## reaction Hf(MeCp)* → Hf* + (MeCp)* on Hf/N-terminated HfN(100)
r2SCAN+rVV10//rev-vdW-DF2 results
remark: this method puts whole depositions too far uphill
ΔrE for separately adsorbed species: 1.17 eV

## titanium (Ti) (space group P63/mmc), Rh dissolved
optB86b-vdW on r2SCAN geometries results
remark: the same calculation in r2SCAN missed its lab check on differences between solutes; this route is in doubt
equilibrium Ea for diffusion via vacancies, from the ground-state site: 2.65 eV

## Si4O5N2-on-silicon system with (001) substrate orientation, Si atom (bonded to 2 O at 1.62 to 1.63 Å and 2 Si at 2.37 to 2.42 Å; bonded to the added O; 0.9 Å into the Si from the interface) at a regular Si-Si bond with added O (charge 0; 0.9 Å into the Si from the interface) in a stack
HSE06 ΔSCF results
remark: atoms' shifts narrowly missed their lab check; one small model of the interface; the frozen core made Si's shifts 12% too large in test molecules
change in the same atom's Si 2p binding energy on introducing the defect: 0.59 eV

## gaseous Hf(NCO)2, name: bis(isocyanato)hafnium
G0W0@ωB97X-D3(BJ)//ωB97X-D3(BJ) results
remark: not checked against measurements
binding energy of occupied level 1, counted from the highest, with levels of like energy grouped: 7.5 eV
binding energy of occupied level 2, counted from the highest, with levels of like energy grouped: 11.4 eV
binding energy of occupied level 3, counted from the highest, with levels of like energy grouped: 11.7 eV
binding energy of occupied level 4, counted from the highest, with levels of like energy grouped: 15.5 eV
binding energy of occupied level 5, counted from the highest, with levels of like energy grouped: 16.1 eV
binding energy of occupied level 6, counted from the highest, with levels of like energy grouped: 17.1 eV

## AlAs (space group F-43m), in shear on (001) along [110], other stresses relaxed
r2SCAN results
length of the most stretched Al–As bond at 0% shear strain: 2.457 Å
length of the most stretched Al–As bond at 1.4% shear strain: 2.465 Å
length of the most stretched Al–As bond at 3.5% shear strain: 2.475 Å
length of the most stretched Al–As bond at 7% shear strain: 2.495 Å
length of the most stretched Al–As bond at 10.5% shear strain: 2.516 Å
length of the most stretched Al–As bond at 14% shear strain: 2.540 Å

## pristine (110) facet of InP, reaction Ga(CH3)3(g) → Ga(CH3)2* + CH3* (dissociative adsorption; Ga(CH3)2 goes to the P atom and CH3 to the In atom) at two top atoms that face each other across a trough (bare In and bare P), simulation box cross-sectional area: 1.47 nm2
r2SCAN+rVV10 results
remark: its k-points omit Γ, so the gap may be too wide
slab HOMO energy vs. vacuum before reaction: -5.61 eV
vacuum-aligned lowest empty level of the slab before the surface reaction: -3.66 eV

## reaction in which H2O2 oxidizes the Si-Si bond of the silicon model cluster Si(SiH3)F2-SiH3 in water, 1 further explicit water, etchant at 1 mol/L, an alternative to the lowest path found, one-step oxidation
DLPNO-CCSD(T)/CBS//B3LYP-D4 plus ωB97M-V/SMD solvation results
remark: this method missed its lab check
Gibbs free energy of activation ΔG‡ at 25 °C for the greatest climb from the reactants or any previously reached minimum: 105.3 kJ mol⁻¹

## Q³ α-cristobalite SiO2(101) surface (4.9 SiOH nm⁻²), band of the Mo-Cl stretch of Cl bonded to Mo (one mode per cell) at the reacting site after the step O-MoCl4* + AlEt3 → O-MoEtCl3* + AlEt2Cl (earlier: MoCl5 binds at O-H and loses Cl as HCl), computational cell 1.6 nm² in area
PBEsol results
remark: such values missed their lab check in r2SCAN+rVV10; another conformer than in r2SCAN+rVV10; the product may have lower forms; less sure, as it couples to atoms that were held
harmonic vibrational wavenumber ν̃: 412 1/cm

## NH2* → NH* + H* on Ir(111) precovered with 7.8 × 10¹⁴ NH cm⁻², slab area 1.03 × 10⁻¹⁴ cm² per cell
harmonic transition-state theory on RPBE//rev-vdW-DF2 results
remark: the layer has a lower arrangement that the search missed; the barrier may be far too high, as the path may not begin at the reactant's lowest pose; the barrier may be too low, as DFT didn't follow the whole path
log10 kf(400 °C) in s⁻¹: 0.0

## chlorine-modified germanium (100) (starting surface: clean, p(2×2) asymmetric dimers, amount added: 12.5 atoms/nm²), recoil ejection of GeCl2 from the surface, GeCl2 group with 2 Ge–Ge bonds to the solid and its Ge at 1.46 Å below the outermost atom, launched as a whole along the outward normal, 1.28 nm² surface cell, T = 0 K
r2SCAN+rVV10 on r2SCAN geometries results
remark: the same calculation in r2SCAN missed its lab check on differences between elements' cohesive energies
rigid separation energy of neutral GeCl2 from the surface (no atoms relaxed): 2.62 eV

## OsSi (space group Pm-3m), free-standing 0.42 nm thick (111) film, 5 atomic layers, both faces Si-terminated
PBEsol + non-self-consistent spin-orbit coupling on rescaled r2SCAN geometries results
electronic density of states at the Fermi energy, N(EF): 0.867 states/(eV atom)

## gas-phase ion-pair formation e⁻ + GaCl(NMe2) → GaCl⁻ + NMe2⁺ (rearranged) + e⁻
CCSD(T)//ωB97X-D3(BJ) results
remark: not checked against measurements
thermochemical threshold at 0 K: 6.45 eV